When a neutral Pd vacancy in PdZn3 (space group C2/m) (32-atom cell, Pd-rich) is calculated with r2SCAN+rVV10, the formation energy E_f is 1.9 eV. We ran BEEF-vdW on Hf substituting for Ti in TiWRu3Co3 (space group P4mm) (1 in 4) and found that its average DOS within approximately ±0.4 eV of the Fermi level is 1.204 states/eV per atom. When a Vac_Fe⁰ center in La2Fe2GeSi (space group #99) (24-atom cell, μ_i = μ_i(pure element)) is calculated with DFT-PBEsol, the formation energy E_f is 1.1 eV. When a Zn_Cu center (site 1 of 4) in Mg3ZrCu8 (space group #156) (sublattice concentration 1/24) is calculated with HSE12s, the average DOS within approximately ±0.4 eV of the Fermi level is 0.357 states/eV per atom. We ran DFT (LDA) on Br substituting for Se (site 3 of 5) in NbMo3S3Se5 (space group Cm) (1 in 10) (remark: doubtful: it includes the strain energy of another functional's geometry) and found that its substitutional energy is 0.2 eV. We ran optB88-vdW on a neutral In vacancy (4-fold site) in MgSnIn4Se8 (space group R3m) (28-atom cell) and found that its average DOS within approximately ±0.4 eV of the Fermi level is 0.109 states/eV per atom. When a Vac_S⁰ center (site 1 of 4) in HfSnS2Te2 (space group #156) (supercell size: 36 atoms) is calculated with HSE06+D3(BJ), the average DOS within approximately ±0.4 eV of the Fermi level is 0.323 states/eV per atom. We ran DFT-r2SCAN on a (100) slab of Sr2As (space group #139) (t_film = 7.1 Å) and found that its average nearest-neighbor distance is 3.214 Å, its slab thickness d between the centres of the outermost atoms is 6.099 Å and its minimum interatomic distance is 2.984 Å. When Ru6Pt4CuNiAl4 (space group #139) is calculated with vdW-DF2, the average DOS within approximately ±0.4 eV of the Fermi level is 0.914 states/eV per atom. When BiSb3As4Se4 (space group #8) is calculated with r2SCAN+D3(BJ), the crystallographic density D_x is 6.139 g/cm3, the average nearest-neighbor distance is 2.590 Å, the lattice parameter a is 20.74 Å, the lattice parameter b is 5.595 Å, the lattice parameter c is 5.761 Å and the conventional-cell β is 105.7 deg. We ran SG4 on an Al_Si center in AuAg2SiSe4 (space group #121) (sublattice concentration 1/4) (remark: doubtful: it includes the strain energy of another functional's geometry) and found that its substitutional energy is -0.4 eV. When BiSb7O4S8 (space group #107) is calculated with rev-vdW-DF2, the ΔE_f is -0.7 eV per atom. When a (110) slab of VIr2Zn (space group #123) (t_film = 3.9 Å) is calculated with PET-OMAD-S (machine-learned potential), the γ_surf is 2.7 J m-2. We ran DFT (LDA) on a sheet of TcCl3 (space group C2/m) (3 layers) and found that its WF is 5.4 eV. We ran DFT-r2SCAN on a (11-20) slab of Cs2K2CdP2 (space group #166) (t_film = 11.5 Å) and found that its γ_surf is 0.3 J m-2. When a Vac_Al⁰ center (next to 1 As and 3 Sb) in In4Al3As4Sb3 (space group #160) (supercell size: 42 atoms) is calculated with DFT-HSE06 (remark: doubtful: the moment doesn't fit the electron count, so bands are partly filled on this k-mesh), the computed electronic gap between occupied and empty levels is 0.000 eV, the total spin magnetic moment of the cell is 1.5 μB and the highest spin moment of any atom is 0.305 μB.